Calculated properties

[r2SCAN] orthorhombic Rh2IrO6 (No. 58): average Bader volume per Rh atom = 11.4 Å³, average Bader volume per Ir atom = 11.7 Å³, average Bader volume per O atom = 10.5 Å³
[r2SCAN] LaMgZn2Si2 (P-3m1) (remark: metallic, and in good metals electrons carry most of the heat): ratio of bulk to shear moduli (K/G) = 2.08, longitudinal acoustic velocity = 5.02 km s⁻¹, transverse speed of sound = 2.72 km s⁻¹, mean sound speed = 3.03 km s⁻¹, θ_Debye = 338 K, minimum lattice thermal conductivity = 0.81 W/(m·K)
[r2SCAN] tetragonal Hf2ZrMo (No. 123): occupation n_5d per Hf atom = 3.0, centroid of the occupied Hf 5d PDOS (EF = 0) = -1.59 eV, occupation n_4d per Zr atom = 3.1, centroid of the occupied Zr 4d PDOS (EF = 0) = -1.22 eV, occupation n_4d per Mo atom = 5.4, centroid of the occupied Mo 4d PDOS (EF = 0) = -1.62 eV
[r2SCAN+U] hexagonal Na5V3F12 (No. 189): plasma energy ħω_p = 0.63 eV, root-mean-square Fermi velocity = 0.80 ×10⁵ m/s, product of electrical resistivity ρ and carrier mean free path λ = 101 ×10⁻¹⁶ Ω m², smallest principal plasma frequency = 0.01 eV, max. plasma freq. = 1.10 eV, figure of merit ρλ along the optimal transport axis = 33.6 ×10⁻¹⁶ Ω m²
[r2SCAN] rhombohedral LiBiIn4S8 (No. 160): ΔE(VB1–VB2) = 0.68 eV
[r2SCAN] monoclinic CuV(PO4)2 (No. 11): stiffness coefficient c44 = 48.5 GPa, stiffness coefficient c55 = 48.3 GPa, stiffness coefficient c66 = 24.0 GPa, stiffness coefficient c15 = 10.7 GPa, stiffness coefficient c25 = 6.8 GPa, stiffness coefficient c35 = 28.7 GPa
[r2SCAN+rVV10] orthorhombic RaAsF (No. 63): Ra 6d contribution to N(EF) in states per eV per Ra atom = 0.085, As 4s contribution to N(EF) in states per eV per As atom = 0.031, As 4p contribution to N(EF) in states per eV per As atom = 0.38, F 2p contribution to N(EF) in states per eV per F atom = 0.006
[r2SCAN+rVV10] HgIn4Te3 (Pmn21): occupation n_5d per Hg atom = 9.9, centroid of the occupied Hg 5d PDOS (EF = 0) = -7.43 eV, occupation n_5s per In atom = 1.5, centroid of the occupied In 5s PDOS (EF = 0) = -4.71 eV, occupation n_5p per In atom = 1.7, occupation n_5s per Te atom = 1.7
[r2SCAN+rVV10] monoclinic CmS2Br2 (No. 12): E_f = -1.39 eV atom⁻¹
[r2SCAN] rhombohedral K4La3BiO8 (No. 166): La-site Vzz = 18.3 ×10²¹ V/m², La quadrupolar asymmetry parameter ηQ = 0.06, magnitude of the La quadrupole coupling constant = 91.0 MHz, highest nuclear quadrupole resonance frequency of lanthanum = 19.5 MHz, Bi-site Vzz = 1.08 ×10²¹ V/m², Bi quadrupolar asymmetry parameter ηQ = 0.00
[r2SCAN] orthorhombic TiNb4 (No. 69): E_f = 0.02 eV atom⁻¹
[r2SCAN] monoclinic CeAsP4 (No. 11): saturation magnetisation μ_0M_s = 0.086 T
[r2SCAN+rVV10] trigonal KBaLaBr6 (No. 163): occupation n_3p per K atom = 6.0, K 3p-band center vs. VBM (occupied states) = -11.48 eV, occupation n_5p per Ba atom = 6.0, Ba 5p-band center vs. VBM (occupied states) = -11.11 eV, occupation n_5d per La atom = 1.6, occupation n_4f per La atom = 0.2
[r2SCAN] PdCu2Ga3 (Pmc21): unscreened Drude plasma energy = 5.62 eV, minimum unscreened plasma energy over polarizations = 4.46 eV, lowest-energy plasmon = 14.86 eV, localized surface plasmon resonance quality factor −ε1/ε2 at 633 nm = 0.29, solar absorptance of an opaque sample = 31 %, T_vis of a 10 nm film = 19 %
[r2SCAN] tetragonal NdFe2Si2 (No. 139): stiffness coefficient c11 = 191 GPa, stiffness coefficient c12 = 96.9 GPa, stiffness coefficient c13 = 74.6 GPa, stiffness coefficient c33 = 215 GPa, stiffness coefficient c44 = 73.9 GPa, stiffness coefficient c66 = 95.6 GPa
[r2SCAN] Ca2NiIrN2 (Pmmm): net magnetization = 0.00 μ_B/atom
[r2SCAN+rVV10 shifted to the HSE06 gap] orthorhombic Cd3(CO3)(SeO3)(OH)2 (No. 62): zero-frequency electronic refractive index = 1.81, high-frequency dielectric constant = 3.29, optical constant n at 589 nm = 1.84, static electronic birefringence = 0.048, birefringence at a wavelength of 589 nm = 0.051, νd = 42
[r2SCAN] monoclinic Ag3RhF6 (No. 14): stiffness coefficient c11 = 70.4 GPa, stiffness coefficient c12 = 73.3 GPa, stiffness coefficient c13 = 52.4 GPa, stiffness coefficient c22 = 97.5 GPa, stiffness coefficient c23 = 64.0 GPa, stiffness coefficient c33 = 73.6 GPa
[HSE06] orthorhombic CrF5 (No. 19): largest unsigned sphere-projected magnetic moment among chromium sites = 0.84 Bohr magnetons
[r2SCAN] HfTi2B4 (Immm): cell volume per atom = 10.3 Å^3/atom
[r2SCAN] tetragonal La2NiZn7 (No. 115): theoretical density = 7.02 g/cm³
[r2SCAN+rVV10] hexagonal K3Sr3GaSb4 (No. 186): average Bader volume per K atom = 24.1 Å³, average Bader volume per Sr atom = 22.8 Å³, average Bader volume per Ga atom = 19.5 Å³, average Bader volume per Sb atom = 56.8 Å³
[r2SCAN] tetragonal MoCr2Ni9 (No. 123): Bader partial charge averaged over Mo sites = 0.78 e, Bader partial charge averaged over Cr sites = 0.83 e, Bader partial charge averaged over Ni sites = -0.27 e
[r2SCAN] tetragonal Pd3Al (No. 140): reflectivity at 450 nm = 60 %, reflectivity at 550 nm = 62 %, reflectivity at 633 nm = 59 %, reflectivity at 650 nm = 59 %